Crystal	System	Theory	Remark	Energy of solution of silicon from α-cristobalite, releasing monoclinic HfO2 [eV per Si]	ΔE_vac(doped) − ΔE_vac(undoped), both taken as the originally higher-E_vac face minus the originally lower one [eV]
a free-standing (100) film of 6 cation layers cut from polar orthorhombic (Pca21) Hf0.5Zr0.5O2	polar axis c, Hf and Zr in alternate planes, 1×2 cell, bare, doped with 1 Si for Hf per 51 Å² cell, dopants in the outermost cation layer at the face with the lower vacuum level before doping	r2SCAN on r2SCAN+rVV10 geometries	not checked against measurements; the doped film is only metastable	-0.064	0.05